Computed values

Calculations on aragonite calcium carbonate(001) [Pnma] (film thickness 11.9 Å) with r²SCAN+D3(BJ) yield a calculated E_g (direct) of 4.818 eV. Calculations on monoclinic calcium nitride(100) [C2/m] (film thickness 4.9 Å) with r²SCAN+rVV10 yield a surface energy γ of 1.09 J/m^2. Calculations on Sc substituting for Ta (next to 12 Co) in Ta3RhCo8 [P2/m] (1 in 6) with r2SCAN meta-GGA yield a cell length a of 5.152 Å, a lattice parameter b of 3.640 Å, a c-axis lattice parameter of 8.130 Å, a ⟨d_NN⟩ (dopant site, 12-fold coordination) of 2.588 Å and a relative change in volume per atom of 0.509 %. With HSE06 hybrid DFT, we obtain for the (0001) surface of SnTe2 [P-3m1] (22.8 Å film) a calculated band gap of 0.00 eV. With r2SCAN meta-GGA, we obtain for a substitutional vanadium impurity at the Ta site in hexagonal SnTaSe₂ [P6₃/mmc] (1/8 substitution) a cell length a of 3.427 Å, a c-axis lattice parameter of 18.41 Å, a ⟨d_NN⟩ (dopant site, 6-fold coordination) of 2.520 Å and a relative change in volume per atom of -0.696 %. With optPBE-vdW, we obtain for Ru substituting for Fe in FePd6In [P4/mmm] (1 in 4) (remark: doubtful: it includes the strain energy of another functional's geometry) a substitution energy of 0.93 eV. With PET-MAD-S 1.6 (machine-learned potential), we obtain for orthorhombic KRbC₂ [Pnma] a formation energy of 0.10 eV atom⁻¹. Calculations on the (11-20) surface of ZrTiAs2 [P63mc] (5.5 Å film) with DFT (PBEsol) yield a density of states within about 0.2 eV of the Fermi energy of 0.570 states/eV per atom. Calculations on rhombohedral Cu₂Ir₃(101̄1) [R3̄m] (film thickness 6.9 Å) with r2SCAN meta-GGA yield an average nearest-neighbor distance of 2.517 Å, a slab thickness d between the centres of the outermost atoms of 5.919 Å and a shortest interatomic distance of 2.490 Å. With DFT (PBEsol), we obtain for hexagonal InCu₃Au₂(101̄0) [P6̄2m] (film thickness 8.5 Å) a surface energy γ of 1.19 J/m^2. With WC, we obtain for the (11-20) surface of K4HgP2 [R-3m] (5.6 Å film) (remark: doubtful: it includes the strain energy of another functional's geometry) a surface energy γ of 0.31 J/m^2. With r²SCAN+D3(BJ)-ATM, we obtain for a substitutional Zn impurity at the Al site in orthorhombic Al₂Mg₅Ba [Immm] (1/16 substitution) a density of states within about 0.4 eV of the Fermi energy of 0.401 states/eV per atom. Calculations on orthorhombic BiLaO₂IBr [Imm2] with r²SCAN+D3(BJ) yield a cell volume per atom of 24.0 Å³/atom. Calculations on a neutral N vacancy (next to 6 Ti) in Ti4NbCN4 [I4/mmm] (50-atom cell, from the pure elements) with DFT (PBEsol) yield an E_f of 2.70 eV. Calculations on hexagonal Sn₃Y₁₀As₃ [P6̄2m] with DFT-LDA yield a density of states within about 0.4 eV of the Fermi energy of 0.750 states/eV per atom. With r2SCAN meta-GGA, we obtain for a neutral Hf-on-Bi antisite in MgHfNi2Bi2 [Fdd2] (24-atom cell) a calculated E_LUMO − E_HOMO of 0.000 eV. With r²SCAN+D3(BJ), we obtain for cubic Ga₂Nb₃C(001) [P4₁32] (film thickness 5.3 Å) a surface energy γ of 2.89 J/m^2. With HSE06 hybrid DFT, we obtain for monoclinic potassium cyanamide [C2/m] a calculated band gap of 4.46 eV. Calculations on tetragonal Al₄Cu₄Pt₂IrCoZr₄ [I4̄2m] with SevenNet-0 (machine-learned potential) yield a formation energy of -0.65 eV atom⁻¹. With HSE06 hybrid DFT, we obtain for hexagonal ZnLaSi(112̄0) [P6₃/mmc] (film thickness 4.2 Å) a workfunction of 3.14 eV. Calculations on Ta substituting for Ti in TiSi2 [P3212] (1 in 9) with DFT-LDA yield a density of states within about 0.4 eV of the Fermi energy of 0.392 states/eV per atom. Calculations on rhombohedral In₅N₄P(112̄0) [R3m] (film thickness 3.6 Å) with HSE12 yield a VBM depth below vacuum of 6.13 eV. With r²SCAN+rVV10, we obtain for Al substituting for W in WO3 [P-421m] (1 in 8) a net spin magnetic moment per cell of 3 Bohr magnetons and a highest spin moment of any atom of 1.150 Bohr magnetons. With r2SCAN meta-GGA, we obtain for La substituting for Ca in Ca2CuO3 [Immm] (1 in 10) a density of states within about 0.4 eV of the Fermi energy of 0.173 states/eV per atom.